Computed values

Crystal; Symmetry; Case; Functional; Result
Cu₂TeI₆; R3̄, rhombohedral; -; LDA; "elastic constant C13 9.82 GPa; elastic constant C33 22.06 GPa; elastic constant C44 5.50 GPa; Poisson's ratio (Hill average) 0.304"
NaGeSb; P3m1; -; BEEF-vdW; computed band gap 0.00 eV
CuAuSn₈; C222, orthorhombic; -; PBEsol; bulk modulus 62 GPa
Mg₂AuSn; P4/mmm, tetragonal; -; PBEsol; "mean Fermi velocity 10.73 10⁵ m/s; Drude plasma energy (mean over directions) 9.121 eV; Drude plasma energy (in the basal plane) 9.600 eV; Drude plasma energy (along c) 8.079 eV; resistivity times mean free path, ρλ (mean over directions) 8.345 10⁻¹⁶ Ω m²; resistivity times mean free path, ρλ (in the basal plane) 7.647 10⁻¹⁶ Ω m²"
argutite (GeO₂); -; +2% axial strain in the [001] direction; rigid-ion Morse (force field); "energy relative to the unstrained cell 5.181 meV/atom; uniaxial stress, positive in tension 8.670 GPa"
Ru₂PtIn; I4/mmm, tetragonal; -; PBEsol; volume 15.1 Å³ per atom
orthorhombic SrCuO₂; -; biaxially strained by -2% in the (010) plane; optPBE-vdW; volume 14.4 Å³ per atom
wolframite-type ScTaO₄; -; -; LDA; formation energy -3.58 eV per atom